First-principles data

Formula; Case; Theory; Remark; Result
atomic O on the ferromagnetic Co(0001) surface; 2.1 O atoms/nm², most stable site; rev-vdW-DF2; -; "z(O) − z(top atoms of clean surface) 1.19 angstrom; shortest O–Co distance 1.85 angstrom; AIM atomic charge q_O -0.88 e; change in the slab's magnetic moment 0.1 μB"
the transition state for diffusion of O into the Si-terminated IrSi(011) surface; axes b < a < c, 1.3 O atoms/nm², between its most stable site up to 2.15 Å deep and that 2.15 to 4.3 Å deep; rev-vdW-DF2; -; "z(O) − z(top atoms of clean surface) -2.91 angstrom; shortest O–Si distance 1.75 angstrom; shortest O–Ir distance 2.06 angstrom; AIM atomic charge q_O -1.47 e"
single O-for-Al substitution 2.1 Å under the mixed Al–Ni termination of NiAl(110); O moves off-site on relaxation; rev-vdW-DF2; metastable, as the impurity lies over 1 eV lower away from the site; "z(O) − z(top atoms of clean surface) -2.19 angstrom; off-centre displacement of the oxygen atom 2.22 angstrom; shortest O–Al distance 1.89 angstrom; shortest O–Ni distance 1.90 angstrom; AIM atomic charge q_O -1.55 e; maximum displacement of the host atoms 0.46 angstrom"
the transition state for diffusion of O into the Al-terminated Al3Ti(110) surface; 1.4 O atoms/nm², between its most stable site up to 2.15 Å deep and that 2.15 to 5 Å deep; rev-vdW-DF2; -; "z(O) − z(top atoms of clean surface) -3.01 angstrom; shortest O–Al distance 1.82 angstrom; shortest O–Ti distance 1.88 angstrom; AIM atomic charge q_O -1.64 e"